Ba2AgPtO6 (I4/m) was studied in r²SCAN, where its states at the Fermi level equals 0.47 per eV per atom.
monoclinic K₂MnI₂Br₂ (#12) was studied in r²SCAN+U+rVV10, where its net magnetic moment equals 0.0 μB per atom.
orthorhombic Mg₁₄ZnSn (#38) was studied in r²SCAN, where its permittivity at 633 nm (ε1) equals -33 and its permittivity at 633 nm (ε2) equals 14.
monoclinic C₉H₇AgBF₄N₇ (#11) was studied in r²SCAN+rVV10, where its electron mass (at 7° from a) equals 2.3 m_e, its electron mass (at 7° from the normal to the ab plane) equals 4.7 m_e and its electron mass (along b) equals 23 m_e.